DFT results

At the RPBE on rescaled PBEsol geometries level, cleavage fracture on a (110) plane decorated with Sn_Fe substitutional defects in iron (space group Im-3m, No. 229) (Γ_Sn = 4.55 nm⁻² (1 per 4 primitive 2D cells), cell charge q = 0, cleaved between atomic planes spaced by 1.97 Å) (remark: the same calculation in PBEsol missed its lab check) shows an E_seg per Sn atom (bulk → relaxed cleavage surface, negative values weaken cohesion) of -2.13 eV and a relative shift of the relaxed separation work from the pure-crystal value of -33.4 %.

According to r²SCAN+rVV10 on r²SCAN geometries, cleavage fracture on a (100) plane decorated with Sn_Cu substitutional defects in copper (space group Fm-3m, No. 225) (Γ_Sn = 3.92 nm⁻² (1 per 4 primitive 2D cells), cell charge q = 0, cleaved between atomic planes spaced by 1.79 Å) (remark: the same calculation in r2SCAN missed its lab check) has an E_seg per Sn atom (bulk → relaxed cleavage surface, negative values weaken cohesion) of -1.56 eV and a relative shift of the relaxed separation work from the pure-crystal value of -24.1 %.